* CdTe:Cu (F-43m, N_Cu = 9.0×10²⁰ cm⁻³, 6.25% of Cd sites), neutral dopants in a periodic supercell, lattice constants fixed at the undoped r2SCAN+rVV10 values, without SOC: HSE06 on r2SCAN geometries (remark: not checked against measurements) εv − εF for the undoped host with a jellium background at matched hole concentration 0.209 eV
* bulk BAs (F-43m) in which Be substitutes for 6.25% of the B (N_Be = 2.3×10²¹ cm⁻³), periodic dopants in the neutral charge state, lattice vectors of the r2SCAN-relaxed undoped host, spin-orbit effects omitted: TASK on r2SCAN geometries (remark: not checked against measurements) Fermi level position below the VBM in a rigid-band model of the undoped host with the same number of holes 0.669 eV, density of states at the Fermi energy for a rigid-band model of the pristine host with equal hole density 5.8e+21 per eV per cm³
* BP:Ge (F-43m, N_Ge = 6.7×10²⁰ cm⁻³, 1.56% of P sites), periodic dopants in the neutral charge state, lattice vectors of the r2SCAN-relaxed undoped host, spin-orbit effects omitted: HSE06 on r2SCAN geometries (remark: not checked against measurements) εv − εF for the undoped host with a jellium background at matched hole concentration 0.234 eV
* SiGe:V (F-43m, N_V = 7.3×10²⁰ cm⁻³, 3.12% of Ge sites), ordered alloy supercell, periodic charge-neutral doping, pristine r2SCAN lattice constants, SOC not included: HSE06 on r2SCAN geometries (remark: not checked against measurements) Fermi level position below the VBM in a rigid-band model of the undoped host with the same number of holes 0.291 eV, density of states at the Fermi energy for a rigid-band model of the pristine host with equal hole density 4e+21 per eV per cm³
* BAs:C (F-43m, N_C = 5.7×10²⁰ cm⁻³, 1.56% of As sites), periodic dopants in the neutral charge state, lattice vectors of the r2SCAN-relaxed undoped host, spin-orbit effects omitted: TASK on r2SCAN geometries (remark: not checked against measurements) EV − EF 0.279 eV, Fermi level position below the conduction band minimum 1.854 eV
* 2H-WSe2 (P63/mmc) doped on the Se site to Sb/(Sb + Se) = 6.25% (2.0×10²¹ cm⁻³), neutral dopants periodically arranged in the layered bulk, cell fixed to the undoped r2SCAN+rVV10 one, spin-orbit interaction omitted: HSE06 on r2SCAN+rVV10 geometries (remark: not checked against measurements) Fermi level position below the VBM in a rigid-band model of the undoped host with the same number of holes 0.462 eV, density of states at the Fermi energy for a rigid-band model of the pristine host with equal hole density 1.1e+22 per eV per cm³
* 2H-phase MoS2 (P63/mmc) with 3.12% V-for-Mo substitution (dopant concentration 5.8×10²⁰ cm⁻³), neutral dopants periodically arranged in the layered bulk, cell fixed to the undoped r2SCAN+rVV10 one, spin-orbit interaction omitted: LAK on r2SCAN+rVV10 geometries (remark: not checked against measurements) εv − εF for the undoped host with a jellium background at matched hole concentration 0.323 eV
* InAs:Ca (F-43m, N_Ca = 5.6×10²⁰ cm⁻³, 3.12% of In sites), neutral dopants in a periodic supercell, lattice constants fixed at the undoped r2SCAN+rVV10 values, without SOC: r2SCAN (remark: not checked against measurements) Fermi level position below the VBM in a rigid-band model of the undoped host with the same number of holes 0.182 eV, density of states at the Fermi energy for a rigid-band model of the pristine host with equal hole density 4.7e+21 per eV per cm³
* 2H-phase MoTe2 (P63/mmc) with 4.17% V-for-Mo substitution (dopant concentration 5.4×10²⁰ cm⁻³), neutral dopants periodically arranged in the layered bulk, cell fixed to the undoped r2SCAN+rVV10 one, spin-orbit interaction omitted: TASK on r2SCAN+rVV10 geometries (remark: not checked against measurements; the sampled k-points may miss some valleys) EV − EF 0.093 eV, Fermi level position below the conduction band minimum 1.141 eV
* 2H-phase MoSe2 (P63/mmc) with 4.17% Ti-for-Mo substitution (dopant concentration 6.7×10²⁰ cm⁻³), neutral dopants periodically arranged in the layered bulk, cell fixed to the undoped r2SCAN+rVV10 one, spin-orbit interaction omitted: LAK on r2SCAN+rVV10 geometries (remark: not checked against measurements; the sampled k-points may miss some valleys) εv − εF for the undoped host with a jellium background at matched hole concentration 0.407 eV
* BN in the cubic F-43m structure with 3.12% of the N atoms replaced by C (2.7×10²¹ cm⁻³), periodic dopant array, charge state q = 0, cell fixed to the undoped r2SCAN lattice, local symmetry -43m, no SOC: TASK on r2SCAN geometries (remark: not checked against measurements; another form is close in energy, and other methods may prefer it) EV − EF 0.265 eV, Fermi level position below the conduction band minimum 5.446 eV
* P-4m2 InAlP2 with 3.4×10²⁰ Cd atoms/cm³ occupying 3.12% of the In positions, ordered alloy supercell, periodic charge-neutral doping, pristine r2SCAN lattice constants, SOC not included: LAK on r2SCAN geometries (remark: not checked against measurements) EV − EF 0.119 eV, Fermi level position below the conduction band minimum 2.393 eV